HfTiC2 [P4/mmm], (110) surface, 4.5 Å film; DFT (PBEsol); work function: 3.51 eV
purple plague (AuAl2) [Fm-3m], neutral vacancy on the Au sublattice, 24-atom supercell, Au-rich conditions; r2SCAN meta-GGA; formation energy: 3.38 eV
cubic Ni3Ir [Pm-3m]; DFT (PBE); N(E) within ~0.4 eV of E_F: 1.810 states/eV per atom; polycrystalline shear modulus in the Voigt-Reuss-Hill approximation: 106.7 GPa; Young's modulus (Voigt–Reuss–Hill average): 278.3 GPa; enthalpy of mixing ΔH_mix with respect to pure Fm-3m iridium and Fm-3m nickel: 40.57 meV per atom; Hill-averaged Poisson ratio: 0.305; aggregate compressional wave velocity V_P: 5.416 km s⁻¹
MgZn2O3 [Cmc21], neutral Zn vacancy (site 1 of 2), 24-atom cell; DFT (PBEsol); total spin moment m_s of the cell: 1.998 μ_B; largest atomic spin magnetic moment: 0.355 μ_B
orthorhombic CaSi2 [Fddd]; PBE+D3(BJ) (remark: doubtful); N(E) within ~0.4 eV of E_F: 0.273 states/eV per atom
tetragonal ZnTe [I-4m2], neutral vacancy on the Zn sublattice, in-plane strain: +1.6% biaxial, plane: (001), cell size: 32 atoms, μ_Te at the Te-rich limit; SevenNet-l3i5 (machine-learned potential); formation energy: 0.68 eV
cubic Cu [Fm-3m], (110) surface, d_slab = 7.5 Å; DFT-LDA (remark: doubtful: it includes the strain energy of another functional's geometry); E_surf: 2.07 J/m² [experimental value: Cu (Fm-3m): mean surface energy 1.6 J/m² (just below melting point, approximate)]
Janus PtSSe, two-dimensional (2D) nanosheet, 3-layer stack; DFT-LDA (remark: doubtful); work function: 5.80 eV